Computed values

LDA gives TaTi3P4 in C2 (at 16 GPa) a density of states within about 0.2 eV of the Fermi level of 0.874 states/eV per atom.
r2SCAN gives Pt3Co5Pd2 in P3m1 a density of states within about 0.2 eV of the Fermi level of 0.833 states/eV per atom, a spin polarisation near the Fermi level of -63.17 % and a largest spin moment on one atom of 2.226 μB.
r2SCAN predicts that CrFe4Rh in F-43m (+2.25% biaxial strain in the (001) plane) has a density of states within about 0.2 eV of the Fermi level of 0.967 states/eV per atom, a spin polarisation near the Fermi level of 59.90 % and a largest spin moment on one atom of 3.241 μB.
TM gives CsCl-type RuSi a density of states within about 0.2 eV of the Fermi level of 0.123 states/eV per atom and an energy relative to the P4/nmm structure of -200.7 meV/atom.
PBEsol predicts that La3SnO2 in I4/mmm has a density of states within about 0.2 eV of the Fermi level of 0.404 states/eV per atom.
OFR2 gives Rb2LiCdF6 in Fm-3m (-1% biaxial strain in the (001) plane) a density of states within about 0.2 eV of the Fermi level of 0.735 states/eV per atom.
PBEsol predicts that Rh2Al2Si in P-3m1 has a density of states within about 0.2 eV of the Fermi level of 0.389 states/eV per atom, a shear modulus (Hill average) of 75.96 GPa, a Young's modulus (Hill average) of 199.8 GPa, an elastic constant C11 of 275.0 GPa, an elastic constant C12 of 151.5 GPa and an elastic constant C13 of 118.5 GPa.
r2SCAN predicts that Zr4SnC2Se in P-6m2 (-2.25% biaxial strain in the (0001) plane) has a density of states within about 0.2 eV of the Fermi level of 0.319 states/eV per atom, an energy relative to the unstrained cell of 15.21 meV/atom and a mean in-plane stress, positive in tension of -6.394 GPa.
r2SCAN gives In4AlPSb4 in R3m a density of states within about 0.2 eV of the Fermi level of 0.030 states/eV per atom.
r2SCAN predicts that WNb6 in C2/m has a density of states within about 0.2 eV of the Fermi level of 1.258 states/eV per atom.
HSE06 gives rock-salt TiC in Fm-3m (-0.5% uniaxial strain along [110]) a density of states within about 0.2 eV of the Fermi level of 0.092 states/eV per atom.
MVS predicts that MnS2 in P-3m1 (+2.4% biaxial strain in the (0001) plane) has a density of states within about 0.2 eV of the Fermi level of 0.198 states/eV per atom, a mean Fermi velocity of 4.007 10⁵ m/s, a spin polarisation near the Fermi level of 85.01 % and a largest spin moment on one atom of 3.400 μB. As measured, unstrained MnS2 (pyrite, Pa-3) has an ordered moment of 5 μB (for Mn).
r2SCAN predicts that VGe2 in P6222 (-1% biaxial strain in the (0001) plane) (remark: doubtful: the average over energy may be far from the value at the Fermi level itself, and can even change the other way) has a density of states within about 0.2 eV of the Fermi level of 0.590 states/eV per atom.
mBEEF predicts that CuTi2Sb3 in P-4m2 (+1.8% shear strain between [100] and [001]) has a density of states within about 0.2 eV of the Fermi level of 0.731 states/eV per atom.
r2SCAN predicts that HfZr3Mo2Si4 in Amm2 (+2% biaxial strain in the (001) plane) has a density of states within about 0.2 eV of the Fermi level of 0.351 states/eV per atom, an energy relative to the unstrained cell of 13.74 meV/atom and a mean in-plane stress, positive in tension of 6.234 GPa.
HSE06 gives Y2CuZn4Ga3 in P-4m2 (-1% biaxial strain in the (100) plane) (remark: doubtful) a density of states within about 0.2 eV of the Fermi level of 0.277 states/eV per atom.
mBEEF predicts that Sc2NbMo3 in R-3m has a density of states within about 0.2 eV of the Fermi level of 1.241 states/eV per atom.
r2SCAN gives Nb4Ni3 in P6/mmm (on the lattice of Nb4Au3) a density of states within about 0.2 eV of the Fermi level of 1.203 states/eV per atom, a shear modulus (Hill average) of 61.91 GPa, a Young's modulus (Hill average) of 145.8 GPa, an elastic constant C11 of 152.6 GPa, an elastic constant C12 of 21.02 GPa and an elastic constant C13 of 32.78 GPa.
WC gives BaAg2MnS4 in I222 a density of states within about 0.2 eV of the Fermi level of 0.365 states/eV per atom, a spin polarisation near the Fermi level of 86.95 % and a largest spin moment on one atom of 2.778 μB.
SCAN gives BaAgPbGa2 in Imm2 a density of states within about 0.2 eV of the Fermi level of 0.406 states/eV per atom.
optPBE-vdW gives YAgCuSn in F-43m (on the lattice of YAgCuPb) a density of states within about 0.2 eV of the Fermi level of 0.367 states/eV per atom.
PBEsol gives Pd2CuSn in Fm-3m (on the lattice of Ni2CuSn) a density of states within about 0.2 eV of the Fermi level of 0.326 states/eV per atom and a mean Fermi velocity of 10.23 10⁵ m/s.
AM05 gives Pb2RuTaO6 in P4/mmm (+2% biaxial strain in the (110) plane) a density of states within about 0.2 eV of the Fermi level of 0.352 states/eV per atom, a spin polarisation near the Fermi level of -24.09 % and a largest spin moment on one atom of 0.577 μB.
LDA (VWN) gives VBiO3 in Pm-3m (on the lattice of AlBiO3) a density of states within about 0.2 eV of the Fermi level of 0.489 states/eV per atom and a largest spin moment on one atom of 0.000 μB.
r2SCAN gives Ti4CN in Cmmm a density of states within about 0.2 eV of the Fermi level of 0.523 states/eV per atom.
AM05+SOC gives MgLa2CrO6 in R-3 a density of states within about 0.2 eV of the Fermi level of 0.534 states/eV per atom, a largest spin moment on one atom of 1.877 μB and a largest orbital moment on one atom, in size of 0.051 μB.
optB86b-vdW+SOC gives CaScMn2Ge2 in P-3m1 a density of states within about 0.2 eV of the Fermi level of 0.791 states/eV per atom, a largest spin moment on one atom of 3.177 μB and a largest orbital moment on one atom, in size of 0.041 μB.
PBEsol predicts that Au2AgCu2Zn2 in C2/m has a density of states within about 0.2 eV of the Fermi level of 0.284 states/eV per atom.
r2SCAN predicts that ScNiLiAl in F-43m has a density of states within about 0.2 eV of the Fermi level of 0.847 states/eV per atom, a mean Fermi velocity of 2.846 10⁵ m/s, a shear modulus (Hill average) of 56.11 GPa, a Young's modulus (Hill average) of 140.5 GPa, an elastic constant C11 of 158.5 GPa and an elastic constant C12 of 62.07 GPa.
optB88-vdW predicts that Ti4ZrFe5 in P4/mmm (at 6 GPa) has a density of states within about 0.2 eV of the Fermi level of 0.425 states/eV per atom.
HSE06 gives In3BAs2Sb2 in P3m1 a density of states within about 0.2 eV of the Fermi level of 0.066 states/eV per atom.
MS2 predicts that V5RhIn2 in P-4m2 has a density of states within about 0.2 eV of the Fermi level of 0.651 states/eV per atom.